compound, system, method, remark, result
H-covered Ge(111), "neutral B atom on Ge's site, 1.25 nm² cell", HSE06-D3(BJ)//r²SCAN+rVV10, r2SCAN+rVV10 missed its lab check, "segregation energy from the eighth atomic layer to the top atomic layer (negative if favourable) -0.39 eV; segregation energy from the eighth atomic layer to the second atomic layer (negative if favourable) -0.12 eV; segregation energy from the eighth atomic layer to the third atomic layer (negative if favourable) -0.04 eV; segregation energy from the eighth atomic layer to the fourth atomic layer (negative if favourable) 0.01 eV; segregation energy from the eighth atomic layer to the top atomic layer, with that site's H gone to the gas as ½ H2 (negative if favourable) 0.49 eV"
H-covered diamond(111), "neutral Sn atom on C's site, A_cell = 0.88 nm²", rev-vdW-DF2//r²SCAN+rVV10, r2SCAN+rVV10 missed its lab check; includes a rearrangement of the surface, segregation energy from the eighth atomic layer to the top atomic layer (negative if favourable) -6.69 eV; segregation energy from the eighth atomic layer to the second atomic layer (negative if favourable) -4.16 eV; segregation energy from the eighth atomic layer to the third atomic layer (negative if favourable) -1.75 eV; segregation energy from the eighth atomic layer to the fourth atomic layer (negative if favourable) -0.34 eV
H-passivated Si(111), "neutral Ga atom on Si's site, in-plane supercell area 1.15 nm²", rev-vdW-DF2//r²SCAN+rVV10, r2SCAN+rVV10 missed its lab check, "segregation energy from the eighth atomic layer to the top atomic layer (negative if favourable) 0.22 eV; segregation energy from the eighth atomic layer to the second atomic layer (negative if favourable) 0.10 eV; segregation energy from the eighth atomic layer to the third atomic layer (negative if favourable) -0.01 eV; segregation energy from the eighth atomic layer to the fourth atomic layer (negative if favourable) 0.01 eV; segregation energy from the eighth atomic layer to the top atomic layer, with that site's H gone to the gas as ½ H2 (negative if favourable) 0.07 eV"
H-covered Si(111), "neutral In atom on Si's site, 1.15 nm² cell", r²SCAN+rVV10, this method missed its lab check, "segregation energy from the eighth atomic layer to the top atomic layer (negative if favourable) 0.05 eV; segregation energy from the eighth atomic layer to the second atomic layer (negative if favourable) -0.02 eV; segregation energy from the eighth atomic layer to the third atomic layer (negative if favourable) -0.16 eV; segregation energy from the eighth atomic layer to the fourth atomic layer (negative if favourable) -0.03 eV; segregation energy from the eighth atomic layer to the top atomic layer, with that site's H gone to the gas as ½ H2 (negative if favourable) -0.08 eV"